{"compound": "CGe2Nb2Y2", "space_group": "I4/mmm, No. 139", "method": "r²SCAN", "principal EFG component Vzz at the Ge site [×10²¹ V/m²]": -3.32, "asymmetry parameter η of the Ge EFG tensor": 0.00, "magnitude of the Ge quadrupole coupling constant [MHz]": 15.8, "position of the highest-frequency peak in the germanium NQR spectrum [MHz]": 2.63, "principal EFG component Vzz at the C site [×10²¹ V/m²]": 1.98, "asymmetry parameter η of the C EFG tensor": 0.00}
{"compound": "Br2ClLi2Rb", "space_group": "Cmcm, No. 63", "method": "r²SCAN+rVV10", "principal EFG component Vzz at the Rb site [×10²¹ V/m²]": 2.27, "asymmetry parameter η of the Rb EFG tensor": 0.45, "magnitude of the Rb quadrupole coupling constant [MHz]": 7.32, "position of the highest-frequency peak in the rubidium NQR spectrum [MHz]": 3.78, "principal EFG component Vzz at the Li site [×10²¹ V/m²]": 0.057, "asymmetry parameter η of the Li EFG tensor": 0.59}
{"compound": "CoNi", "space_group": "Pmma, No. 51", "method": "r²SCAN", "principal EFG component Vzz at the Co site [×10²¹ V/m²]": 0.16, "asymmetry parameter η of the Co EFG tensor": 0.61, "magnitude of the Co quadrupole coupling constant [MHz]": 1.65, "position of the highest-frequency peak in the cobalt NQR spectrum [MHz]": 0.340, "principal EFG component Vzz at the Ni site [×10²¹ V/m²]": 0.49, "asymmetry parameter η of the Ni EFG tensor": 0.36}
{"compound": "Au2RhSc", "space_group": "I4/mmm, No. 139", "method": "r²SCAN", "principal EFG component Vzz at the Sc site [×10²¹ V/m²]": -0.19, "asymmetry parameter η of the Sc EFG tensor": 0.00, "magnitude of the Sc quadrupole coupling constant [MHz]": 1.03, "position of the highest-frequency peak in the scandium NQR spectrum [MHz]": 0.221, "principal EFG component Vzz at the Rh site [×10²¹ V/m²]": -14.2, "asymmetry parameter η of the Rh EFG tensor": 0.00}
{"compound": "C9H14Br5Cu2N", "space_group": "P-1", "method": "r²SCAN+rVV10", "principal EFG component Vzz at the N site [×10²¹ V/m²]": 0.65, "asymmetry parameter η of the N EFG tensor": 0.96, "magnitude of the N quadrupole coupling constant [MHz]": 0.322, "position of the highest-frequency peak in the nitrogen NQR spectrum [MHz]": 0.318}
{"compound": "BiGeS4Tl", "space_group": "P21/c, No. 14", "method": "r²SCAN+rVV10", "principal EFG component Vzz at the Tl site [×10²¹ V/m²]": 5.32, "asymmetry parameter η of the Tl EFG tensor": 0.62, "principal EFG component Vzz at the Bi site [×10²¹ V/m²]": 11.8, "asymmetry parameter η of the Bi EFG tensor": 0.37, "magnitude of the Bi quadrupole coupling constant [MHz]": 120, "position of the highest-frequency peak in the bismuth NQR spectrum [MHz]": 19.8}
{"compound": "Sr2AgGa3Sn4", "space_group": "P-4m2", "method": "r²SCAN", "principal EFG component Vzz at the Sr site [×10²¹ V/m²]": -1.01, "asymmetry parameter η of the Sr EFG tensor": 0.12, "magnitude of the Sr quadrupole coupling constant [MHz]": 7.47, "position of the highest-frequency peak in the strontium NQR spectrum [MHz]": 1.24, "principal EFG component Vzz at the Ag site [×10²¹ V/m²]": -2.95, "asymmetry parameter η of the Ag EFG tensor": 0.00}
{"compound": "La6RuZn2", "space_group": "Amm2", "method": "r²SCAN", "principal EFG component Vzz at the Ru site [×10²¹ V/m²]": -9.54, "asymmetry parameter η of the Ru EFG tensor": 0.66, "magnitude of the Ru quadrupole coupling constant [MHz]": 106, "position of the highest-frequency peak in the ruthenium NQR spectrum [MHz]": 29.7, "principal EFG component Vzz at the Zn site [×10²¹ V/m²]": 3.84, "asymmetry parameter η of the Zn EFG tensor": 0.53}
{"compound": "AgMg6Rh2", "space_group": "P-3m1, No. 164", "method": "r²SCAN", "principal EFG component Vzz at the Rh site [×10²¹ V/m²]": -1.17, "asymmetry parameter η of the Rh EFG tensor": 0.00, "principal EFG component Vzz at the Ag site [×10²¹ V/m²]": 0.96, "asymmetry parameter η of the Ag EFG tensor": 0.00}
{"compound": "KCaH3", "space_group": "Pnma", "method": "r²SCAN", "principal EFG component Vzz at the K site [×10²¹ V/m²]": -0.72, "asymmetry parameter η of the K EFG tensor": 0.84, "magnitude of the K quadrupole coupling constant [MHz]": 1.04, "position of the highest-frequency peak in the potassium NQR spectrum [MHz]": 0.580, "principal EFG component Vzz at the Ca site [×10²¹ V/m²]": 0.138, "asymmetry parameter η of the Ca EFG tensor": 0.58}
{"compound": "RbCr2RhO8", "space_group": "C2/m", "method": "r²SCAN", "principal EFG component Vzz at the Rb site [×10²¹ V/m²]": -5.42, "asymmetry parameter η of the Rb EFG tensor": 0.23, "magnitude of the Rb quadrupole coupling constant [MHz]": 17.5, "position of the highest-frequency peak in the rubidium NQR spectrum [MHz]": 8.82, "principal EFG component Vzz at the Cr site [×10²¹ V/m²]": 1.67, "asymmetry parameter η of the Cr EFG tensor": 0.43}
{"compound": "NaAc2TaS6", "space_group": "R-3", "method": "r²SCAN+rVV10", "principal EFG component Vzz at the Ta site [×10²¹ V/m²]": 2.74, "asymmetry parameter η of the Ta EFG tensor": 0.00, "magnitude of the Ta quadrupole coupling constant [MHz]": 210, "position of the highest-frequency peak in the tantalum NQR spectrum [MHz]": 45.0, "principal EFG component Vzz at the S site [×10²¹ V/m²]": 2.66, "asymmetry parameter η of the S EFG tensor": 0.92}
{"compound": "delafossite CuO2Pr", "method": "r²SCAN", "principal EFG component Vzz at the Cu site [×10²¹ V/m²]": -9.33, "asymmetry parameter η of the Cu EFG tensor": 0.00, "magnitude of the Cu quadrupole coupling constant [MHz]": 49.6, "position of the highest-frequency peak in the copper NQR spectrum [MHz]": 24.8, "principal EFG component Vzz at the O site [×10²¹ V/m²]": 4.91, "asymmetry parameter η of the O EFG tensor": 0.00}
{"compound": "Ti2F13", "space_group": "P-1", "method": "r²SCAN+rVV10", "principal EFG component Vzz at the Ti site [×10²¹ V/m²]": 3.73, "asymmetry parameter η of the Ti EFG tensor": 0.52, "magnitude of the Ti quadrupole coupling constant [MHz]": 22.3, "position of the highest-frequency peak in the titanium NQR spectrum [MHz]": 4.65}
{"compound": "O7RaRb2U2", "space_group": "I4/mmm, No. 139", "method": "r²SCAN+U", "principal EFG component Vzz at the Rb site [×10²¹ V/m²]": -1.46, "asymmetry parameter η of the Rb EFG tensor": 0.00, "magnitude of the Rb quadrupole coupling constant [MHz]": 4.72, "position of the highest-frequency peak in the rubidium NQR spectrum [MHz]": 2.36, "principal EFG component Vzz at the Ra site [×10²¹ V/m²]": -3.60, "asymmetry parameter η of the Ra EFG tensor": 0.00}
{"compound": "Li3LaPo3", "space_group": "R-3", "method": "r²SCAN+rVV10", "principal EFG component Vzz at the Li site [×10²¹ V/m²]": -0.024, "asymmetry parameter η of the Li EFG tensor": 0.19, "magnitude of the Li quadrupole coupling constant [MHz]": 0.023, "position of the highest-frequency peak in the lithium NQR spectrum [MHz]": 0.011, "principal EFG component Vzz at the La site [×10²¹ V/m²]": -0.42, "asymmetry parameter η of the La EFG tensor": 0.00}
{"compound": "Ca2Ga3Pd4Sn", "space_group": "P-4m2, No. 115", "method": "r²SCAN", "principal EFG component Vzz at the Ca site [×10²¹ V/m²]": 0.82, "asymmetry parameter η of the Ca EFG tensor": 0.25, "magnitude of the Ca quadrupole coupling constant [MHz]": 0.813, "position of the highest-frequency peak in the calcium NQR spectrum [MHz]": 0.173, "principal EFG component Vzz at the Sn site [×10²¹ V/m²]": -11.2, "asymmetry parameter η of the Sn EFG tensor": 0.00}
{"compound": "Br6Fr2Pu", "space_group": "Fm-3m, No. 225", "method": "r²SCAN+U", "principal EFG component Vzz at the Fr site [×10²¹ V/m²]": 1.03, "asymmetry parameter η of the Fr EFG tensor": 0.00, "principal EFG component Vzz at the Br site [×10²¹ V/m²]": 9.84, "asymmetry parameter η of the Br EFG tensor": 0.13, "magnitude of the Br quadrupole coupling constant [MHz]": 73.5, "position of the highest-frequency peak in the bromine NQR spectrum [MHz]": 36.8}
{"compound": "NaInP2O7", "space_group": "P21/c", "method": "r²SCAN", "principal EFG component Vzz at the Na site [×10²¹ V/m²]": -0.93, "asymmetry parameter η of the Na EFG tensor": 0.37, "magnitude of the Na quadrupole coupling constant [MHz]": 2.34, "position of the highest-frequency peak in the sodium NQR spectrum [MHz]": 1.20, "principal EFG component Vzz at the In site [×10²¹ V/m²]": 0.71, "asymmetry parameter η of the In EFG tensor": 0.80}
{"compound": "C15H9BrClN2O3Re", "space_group": "P-1", "method": "r²SCAN+rVV10", "principal EFG component Vzz at the Re site [×10²¹ V/m²]": 14.0, "asymmetry parameter η of the Re EFG tensor": 0.51, "magnitude of the Re quadrupole coupling constant [MHz]": 658, "position of the highest-frequency peak in the rhenium NQR spectrum [MHz]": 189, "principal EFG component Vzz at the Br site [×10²¹ V/m²]": 29.8, "asymmetry parameter η of the Br EFG tensor": 0.03}
{"compound": "HfO7PbSi2", "space_group": "C2, No. 5", "method": "r²SCAN", "principal EFG component Vzz at the Pb site [×10²¹ V/m²]": 29.5, "asymmetry parameter η of the Pb EFG tensor": 0.16, "principal EFG component Vzz at the Hf site [×10²¹ V/m²]": -14.7, "asymmetry parameter η of the Hf EFG tensor": 0.33, "magnitude of the Hf quadrupole coupling constant [MHz]": 1201, "position of the highest-frequency peak in the hafnium NQR spectrum [MHz]": 255}
{"compound": "MnRhSe4Ti", "space_group": "Cm, No. 8", "method": "r²SCAN", "principal EFG component Vzz at the Mn site [×10²¹ V/m²]": -1.79, "asymmetry parameter η of the Mn EFG tensor": 0.05, "magnitude of the Mn quadrupole coupling constant [MHz]": 14.3, "position of the highest-frequency peak in the manganese NQR spectrum [MHz]": 4.29, "principal EFG component Vzz at the Rh site [×10²¹ V/m²]": 0.97, "asymmetry parameter η of the Rh EFG tensor": 0.38}
{"compound": "Gd3Al5O12 garnet", "method": "r²SCAN", "principal EFG component Vzz at the Gd site [×10²¹ V/m²]": -15.8, "asymmetry parameter η of the Gd EFG tensor": 0.28, "magnitude of the Gd quadrupole coupling constant [MHz]": 487, "position of the highest-frequency peak in the gadolinium NQR spectrum [MHz]": 246, "principal EFG component Vzz at the O site [×10²¹ V/m²]": 2.93, "asymmetry parameter η of the O EFG tensor": 0.82}
{"compound": "AgH4NS4W", "space_group": "I-4, No. 82", "method": "r²SCAN+rVV10", "principal EFG component Vzz at the S site [×10²¹ V/m²]": 4.20, "asymmetry parameter η of the S EFG tensor": 0.73, "magnitude of the S quadrupole coupling constant [MHz]": 7.05, "position of the highest-frequency peak in the sulfur NQR spectrum [MHz]": 3.82}